Simulation summary

We ran r2SCAN+rVV10 on ThBaCs2S4 (P2/m) and found that its elastic constant (C11) is 68.1 GPa, its elastic constant (C12) is 21.8 GPa, its elastic constant (C13) is 22.9 GPa, its elastic constant (C22) is 70.8 GPa, its elastic constant (C23) is 23.8 GPa and its elastic constant (C33) is 62.0 GPa.

When SnAg2BaSe4 (I222) is calculated with r2SCAN+rVV10, the elastic constant (C44) is 13.4 GPa, the elastic constant (C55) is 15.3 GPa and the elastic constant (C66) is 19.4 GPa.

We ran r2SCAN+rVV10 on Bi3YSe6 (P21/m) and found that its elastic constant (C11) is 78.1 GPa, its elastic constant (C12) is 30.9 GPa, its elastic constant (C13) is 30.2 GPa, its elastic constant (C22) is 87.9 GPa, its elastic constant (C23) is 21.7 GPa and its elastic constant (C33) is 50.4 GPa.

When C10H18O3 (P-1) is calculated with r2SCAN+rVV10, the elastic constant (C11) is 18.7 GPa, the elastic constant (C12) is 8.0 GPa, the elastic constant (C13) is 7.6 GPa, the elastic constant (C22) is 25.5 GPa, the elastic constant (C23) is 7.0 GPa and the elastic constant (C33) is 25.9 GPa.